fcc Cu Σ5(001) twist GB with N solute, interstitial solute, 1.56×10¹⁴ atoms/cm² by r2SCAN + Landauer transport (remark: this method missed its lab check on pure metals' clean boundaries; may not be converged) -> segregation-induced change in GB specific resistance 0.143 fΩ m², Sharvin-corrected specific resistance 0.301 fΩ m², average reflection probability R 25.0 %, area-normalized Landauer conductance 0.8299 ×10¹⁵ S/m²
amorphous In-Ga-Zn oxide (In:Ga:Zn = 1:3:2), Ga atom (bonded to 4 O; 3.46 Å from the defect) at an O vacancy (charge 0; the missing O was bonded to 3 Ga; nearest metals Ga at 1.4 Å, Ga at 1.7 Å, Ga at 2.1 Å, Ga at 3.5 Å and Ga at 3.5 Å) by r2SCAN (remark: not checked against measurements; a learned potential made the glass; with the core hole its sign may differ) -> initial-state chemical shift of the Ga 1s binding energy from its mean in the defect-free film -0.38 eV, Ga 1s binding energy shift in the initial-state approximation, relative to the same atom without the defect -0.01 eV